{"compound": "Ti₃AlB₄", "space_group": "Pmmm", "system": "neutral V(B) (8-fold site), 32-atom cell", "method": "DFT (r2SCAN)", "average DOS within approximately ±0.4 eV of the Fermi level [states/eV per atom]": 0.379}
{"compound": "Ti₆TaAlC₄", "space_group": "P6̄m2", "system": "neutral V(Ti) (site 2 of 3), 48-atom cell", "method": "hybrid DFT (HSE06)", "average DOS within approximately ±0.4 eV of the Fermi level [states/eV per atom]": 0.321}